First-principles data

r2SCAN+rVV10 with HSE06 band edges gives Ca incorporated on the La sublattice in La2MgZnTe5 (Cmc21) (Wyckoff position 4a (0, 0.11, 0)) a transition level above valence band (0/-1) of 0.02 eV and a transition level below conduction band (0/-1) of 1.36 eV.
HSE gives C incorporated on the P sublattice in ordered ZnSiAs0.5P1.5 (C2) (2b site (0, 0.74, 0.5)) a transition level above valence band (0/-1) of 0.04 eV and a transition level below conduction band (0/-1) of 1.86 eV.
r2SCAN+rVV10 with HSE06 band edges gives the Sb vacancy in ordered In0.5Al0.5Sb (P-4m2) (remark: further charges may be stable) a transition level above valence band (+1/-1) of 0.58 eV, a transition level below conduction band (+1/-1) of 0.68 eV, a transition level above valence band (-1/-3) of 1.08 eV and a transition level below conduction band (-1/-3) of 0.18 eV.
r2SCAN+rVV10 with HSE06 band edges predicts that I incorporated on the Te sublattice in rhombohedral germanium telluride (remark: further charges may be stable) has a transition level above valence band (+1/0) of 0.72 eV and a transition level below conduction band (+1/0) of 0.00 eV.
r2SCAN with HSE06 band edges gives V on Sn's site in Ag2MgSnS4 (P-42m) a transition level above valence band (+1/0) of 0.65 eV, a transition level below conduction band (+1/0) of 0.95 eV, a transition level above valence band (0/-1) of 1.40 eV and a transition level below conduction band (0/-1) of 0.20 eV.
HSE gives La on Si's site in Si2ON2 (Cmc21) a transition level above valence band (0/-1) of 1.95 eV and a transition level below conduction band (0/-1) of 4.64 eV.
r2SCAN with HSE06 band edges predicts that Ni incorporated on the Si sublattice in 21R-silicon carbide (Wyckoff position 3a (0, 0, 0.24)) has a transition level above valence band (-1/-2) of 2.63 eV and a transition level below conduction band (-1/-2) of 0.10 eV.
r2SCAN+rVV10 with HSE06 band edges gives P incorporated on the Si sublattice in ordered SiSe0.5S1.5 (Cm) a transition level above valence band (+1/0) of 1.72 eV, a transition level below conduction band (+1/0) of 1.77 eV, a transition level above valence band (0/-1) of 2.19 eV and a transition level below conduction band (0/-1) of 1.30 eV.
r2SCAN with HSE06 band edges predicts that Zr incorporated on the Sc sublattice in scandium(III) selenide (Fddd) (at (x, y, z) = (0.12, 0.12, 0.04), Wyckoff 16g) (remark: further charges may be stable) has a transition level above valence band (+1/0) of 1.44 eV and a transition level below conduction band (+1/0) of 0.02 eV.
HSE gives O vacancy in NdBi2O4Br (P4/mmm) (remark: further charges may be stable; 4f levels left out) a transition level above valence band (+2/+1) of 2.12 eV, a transition level below conduction band (+2/+1) of 0.02 eV, a transition level above valence band (+1/0) of 2.14 eV and a transition level below conduction band (+1/0) of 0.00 eV.
r2SCAN+rVV10 with HSE06 band edges predicts that Al incorporated on the Zn sublattice in ordered Mg0.5Zn0.5Te (P-4m2) (remark: further charges may be stable) has a transition level above valence band (+1/-1) of 2.36 eV and a transition level below conduction band (+1/-1) of 0.18 eV.
HSE gives Mg incorporated on the Cu sublattice in AgCuAl2Te4 (I-4) a transition level above valence band (+1/-1) of 1.91 eV and a transition level below conduction band (+1/-1) of 0.21 eV.
HSE predicts that K incorporated on the Ba sublattice in Ba2InSbSe5 (Cmc21) (Wyckoff position 4a (0, 0.13, 0.38)) (remark: By its imaginary polar vibration the perfect crystal would distort at 0 K, and these numbers are for the undistorted form) has a transition level above valence band (0/-1) of 0.00 eV and a transition level below conduction band (0/-1) of 1.48 eV.
HSE gives the S vacancy in chalcopyrite copper gallium sulfide (I-42d) a transition level above valence band (0/-1) of 1.78 eV, a transition level below conduction band (0/-1) of 0.37 eV, a transition level above valence band (-1/-2) of 1.91 eV and a transition level below conduction band (-1/-2) of 0.24 eV.
HSE gives Li on Ga's site next to Li on Ga's site in β-Ga2O3 (C2/m) (remark: the host may rearrange around Li_Ga–Li_Ga(+1)) a transition level above valence band (+1/0) of 1.09 eV and a transition level below conduction band (+1/0) of 3.09 eV.
HSE gives the O vacancy in GdFeO3-type BiRhO3 (8d site (0.19, 0.54, 0.67)) a transition level above valence band (0/-1) of 0.72 eV, a transition level below conduction band (0/-1) of 0.99 eV, a transition level above valence band (-1/-2) of 1.67 eV and a transition level below conduction band (-1/-2) of 0.04 eV.
r2SCAN+rVV10 with HSE06 band edges gives Sr on Ag's site in Ag2In2Se3S (C2) a transition level above valence band (+1/0) of 1.15 eV and a transition level below conduction band (+1/0) of 0.01 eV.
DD-RSH-CAM predicts that the Cl vacancy in TaI2Cl3 (P-1) (Wyckoff position 2i (0.27, 0.0, 0.25)) (remark: further charges may be stable) has a transition level above valence band (+1/0) of 1.89 eV and a transition level below conduction band (+1/0) of 1.44 eV.
r2SCAN+rVV10 with HSE06 band edges predicts that Li incorporated on the Hg sublattice in ordered Hg0.25Zn0.75Te (Pmn21) has a transition level above valence band (0/-1) of 0.05 eV and a transition level below conduction band (0/-1) of 1.59 eV.
r2SCAN with HSE06 band edges gives a Sr antisite on the Ag site in Sr2YAg5S6 (C2/m) (Wyckoff position 2a (0, 0, 0)) (remark: further charges may be stable) a transition level above valence band (+1/-1) of 2.15 eV and a transition level below conduction band (+1/-1) of 0.14 eV.
HSE gives Co incorporated on the Sr sublattice in Sr3BN3 (P4/mmm) (Wyckoff position 1a (0, 0, 0)) a transition level above valence band (+2/0) of 0.06 eV, a transition level below conduction band (+2/0) of 1.27 eV, a transition level above valence band (0/-1) of 1.16 eV and a transition level below conduction band (0/-1) of 0.16 eV.
r2SCAN with HSE06 band edges gives the Y vacancy in yttrium thiophosphate (I41/acd) (Wyckoff position 8a (0, 0.25, 0.38)) (remark: further charges may be stable) a transition level above valence band (+1/-1) of 1.20 eV, a transition level below conduction band (+1/-1) of 2.01 eV, a transition level above valence band (-1/-2) of 1.51 eV, a transition level below conduction band (-1/-2) of 1.70 eV, a transition level above valence band (-2/-3) of 1.55 eV and a transition level below conduction band (-2/-3) of 1.66 eV.
DD-RSH-CAM gives the Cr vacancy in AgBiCr2O8 (I-4) (2d position, fractional coordinates 0, 0.5, 0.75) (remark: By its imaginary polar vibration the perfect crystal would distort at 0 K, and these numbers are for the undistorted form) a transition level above valence band (+2/+1) of 0.44 eV, a transition level below conduction band (+2/+1) of 2.86 eV, a transition level above valence band (-2/-6) of 2.17 eV and a transition level below conduction band (-2/-6) of 1.13 eV.
HSE predicts that the O vacancy in wolframite-type scandium tantalate (at (x, y, z) = (0.28, 0.39, 0.06), Wyckoff 4g) (remark: further charges may be stable) has a transition level above valence band (+2/+1) of 3.80 eV, a transition level below conduction band (+2/+1) of 2.02 eV, a transition level above valence band (+1/0) of 4.04 eV, a transition level below conduction band (+1/0) of 1.78 eV, a transition level above valence band (0/-1) of 5.23 eV and a transition level below conduction band (0/-1) of 0.59 eV.
r2SCAN+rVV10 with HSE06 band edges predicts that Li on Cd's site in stannite Cu2CdSiTe4 (I-42m) has a transition level above valence band (0/-1) of 0.04 eV and a transition level below conduction band (0/-1) of 1.25 eV.
HSE predicts that As incorporated on the Se sublattice in OsSbSe (P21/c) (remark: further charges may be stable) has a transition level above valence band (0/-1) of 0.28 eV and a transition level below conduction band (0/-1) of 1.51 eV.
r2SCAN with HSE06 band edges gives interstitial H in LaY7O12 (C2/c) (remark: further charges may be stable) a transition level above valence band (+1/-1) of 3.27 eV and a transition level below conduction band (+1/-1) of 2.30 eV.
HSE gives the Na vacancy in heidornite (Na2Ca3B5O8(SO4)2(OH)2Cl) (remark: further charges may be stable) a transition level above valence band (0/-1) of 0.81 eV and a transition level below conduction band (0/-1) of 6.70 eV.
r2SCAN with HSE06 band edges gives N incorporated on the O sublattice in CsTaB2O6 (Pmn21) (Wyckoff position 2a (0, 0.48, 0.74)) a transition level above valence band (+1/0) of 0.75 eV, a transition level below conduction band (+1/0) of 4.18 eV, a transition level above valence band (0/-1) of 2.48 eV and a transition level below conduction band (0/-1) of 2.45 eV.
HSE predicts that Ti on Hf's site in HfO2 (Pca21) has a transition level above valence band (+1/0) of 0.50 eV, a transition level below conduction band (+1/0) of 5.59 eV, a transition level above valence band (0/-1) of 3.72 eV, a transition level below conduction band (0/-1) of 2.36 eV, a transition level above valence band (-1/-2) of 5.21 eV and a transition level below conduction band (-1/-2) of 0.87 eV.
r2SCAN+rVV10 with HSE06 band edges gives a vanadium self-interstitial in orthorhombic vanadium pentoxide (Pmmn) (remark: further charges may be stable) a transition level above valence band (+5/+4) of 0.99 eV, a transition level below conduction band (+5/+4) of 2.27 eV, a transition level above valence band (+4/+3) of 1.37 eV and a transition level below conduction band (+4/+3) of 1.89 eV.
r2SCAN+rVV10 with HSE06 band edges predicts that a Na self-interstitial in KNaTe (Pnma) has a transition level above valence band (+1/0) of 2.84 eV and a transition level below conduction band (+1/0) of 0.06 eV.